First-principles data

Ca2MgIr2Sn3 (Cm, monoclinic)
functional: r2SCAN meta-GGA
colour CIELAB (L*): 72
colour CIELAB (a*): 0.00
colour CIELAB (b*): 2
colour CIELAB (C*): 2

TmIrGe (Pnma, orthorhombic)
functional: r2SCAN meta-GGA
colour CIELAB (L*): 71
colour CIELAB (a*): -1
colour CIELAB (b*): 0.00
colour CIELAB (C*): 1

BaCaAgZn (F-43m, cubic)
functional: r2SCAN meta-GGA
colour CIELAB (L*): 72
colour CIELAB (a*): 7
colour CIELAB (b*): -5
colour CIELAB (C*): 8

cubic perovskite SrNiO3
functional: r2SCAN+U
colour CIELAB (L*): 64
colour CIELAB (a*): 11
colour CIELAB (b*): 7
colour CIELAB (C*): 13

HfFe2Al10 (Cmcm, orthorhombic)
functional: r2SCAN meta-GGA
colour CIELAB (L*): 80
colour CIELAB (a*): 0.00
colour CIELAB (b*): 0.00
colour CIELAB (C*): 0.00

Sr2AlSn3 (Cm, monoclinic)
functional: r2SCAN meta-GGA
colour CIELAB (L*): 78
colour CIELAB (a*): 0.00
colour CIELAB (b*): -4
colour CIELAB (C*): 4

YNbCo4B4 (P4/mmm, tetragonal)
functional: r2SCAN meta-GGA
colour CIELAB (L*): 76
colour CIELAB (a*): 2
colour CIELAB (b*): 3
colour CIELAB (C*): 4

Hf4Zr3In (Immm, orthorhombic)
functional: r2SCAN meta-GGA
colour CIELAB (L*): 81
colour CIELAB (a*): -3
colour CIELAB (b*): 9
colour CIELAB (C*): 9

TaNb2W3 (P4/mmm, tetragonal)
functional: r2SCAN meta-GGA
colour CIELAB (L*): 77
colour CIELAB (a*): 3
colour CIELAB (b*): 0.00
colour CIELAB (C*): 3

Ca3PdSn3Bi2 (P-62m, hexagonal)
functional: r2SCAN+rVV10
colour CIELAB (L*): 76
colour CIELAB (a*): -2
colour CIELAB (b*): -5
colour CIELAB (C*): 5

Hg2Tl6Te3 (P-1, triclinic)
functional: r2SCAN+rVV10
colour CIELAB (L*): 79
colour CIELAB (a*): 0.00
colour CIELAB (b*): -3
colour CIELAB (C*): 3

Ca3Al2Sn2 (Immm, orthorhombic)
functional: r2SCAN meta-GGA
colour CIELAB (L*): 74
colour CIELAB (a*): 0.00
colour CIELAB (b*): 0.00
colour CIELAB (C*): 0.00

DyV6Sn6 (P6/mmm, hexagonal)
functional: r2SCAN meta-GGA
colour CIELAB (L*): 73
colour CIELAB (a*): 2
colour CIELAB (b*): 2
colour CIELAB (C*): 3

Co2Ni5Ir (Immm)
functional: r2SCAN meta-GGA
colour CIELAB (L*): 87
colour CIELAB (a*): -1
colour CIELAB (b*): 3
colour CIELAB (C*): 3

Sr2Pt3AuSb4 (P-4m2, tetragonal)
functional: r2SCAN meta-GGA
colour CIELAB (L*): 73
colour CIELAB (a*): 2
colour CIELAB (b*): 4
colour CIELAB (C*): 5

La4Ag3 (I4/mmm, tetragonal)
functional: r2SCAN meta-GGA
colour CIELAB (L*): 81
colour CIELAB (a*): 0.00
colour CIELAB (b*): 6
colour CIELAB (C*): 6

Sc4CoGa12 (Im-3m, cubic)
functional: r2SCAN meta-GGA
colour CIELAB (L*): 80
colour CIELAB (a*): 0.00
colour CIELAB (b*): 1
colour CIELAB (C*): 1

PdGa6Al (C2/m, monoclinic)
functional: r2SCAN meta-GGA
colour CIELAB (L*): 88
colour CIELAB (a*): 0.00
colour CIELAB (b*): -1
colour CIELAB (C*): 1

PdPt8Cu2 (C2/m, monoclinic)
functional: r2SCAN meta-GGA
colour CIELAB (L*): 89
colour CIELAB (a*): 0.00
colour CIELAB (b*): 3
colour CIELAB (C*): 4

Hf4GaN2 (Cmcm, orthorhombic)
functional: r2SCAN meta-GGA
colour CIELAB (L*): 75
colour CIELAB (a*): 2
colour CIELAB (b*): 5
colour CIELAB (C*): 5

Y2Cu4AlGe3 (P-4m2)
functional: r2SCAN meta-GGA
colour CIELAB (L*): 76
colour CIELAB (a*): -2
colour CIELAB (b*): 0.00
colour CIELAB (C*): 2

Mg2CuZn (Cmcm, orthorhombic)
functional: r2SCAN meta-GGA
colour CIELAB (L*): 92
colour CIELAB (a*): 0.00
colour CIELAB (b*): 3
colour CIELAB (C*): 3

Sc2Rh4InGa (P4/mmm)
functional: r2SCAN meta-GGA
colour CIELAB (L*): 72
colour CIELAB (a*): 13
colour CIELAB (b*): 0.00
colour CIELAB (C*): 13

Sc2AuAl (Amm2, orthorhombic)
functional: r2SCAN meta-GGA
colour CIELAB (L*): 76
colour CIELAB (a*): -2
colour CIELAB (b*): 9
colour CIELAB (C*): 9